DFT results

compound	symmetry	system	functional	remark	ΔE_sub [eV]
6R-TaS2	R3m	Ge substituting for S (site 3 of 4), 1 in 16	r2SCAN+D3(BJ)	-	3.73
SnSb₂Te₄	R3̄m	germanium atom occupying a tellurium lattice site (3-fold site), on 1 of 16 sublattice sites	LDA	doubtful: it includes the strain energy of another functional's geometry	0.78
Zr₃Se₂Te₄	P3̄m1	bismuth atom occupying a selenium lattice site, on 1 of 8 sublattice sites	LDA	doubtful: it includes the strain energy of another functional's geometry	2.23
CaNb₂Ru₃	P4/mmm	zirconium atom occupying a niobium lattice site, on 1 of 8 sublattice sites	r2SCAN	-	-0.72